Task: estimate the DFT-r2SCAN result for tetragonal Ta$_{2}$NbIn (space group P4/mmm, No. 123).
Answer: resistivity times mean free path along worst axis 26.0 ×10⁻¹⁶ Ω m²

Q: What does DFT-r2SCAN give for orthorhombic Ca$_{2}$RhCu$_{2}$ (space group Immm, No. 71)?
A: The resistivity times mean free path along worst axis is 25.2 ×10⁻¹⁶ Ω m².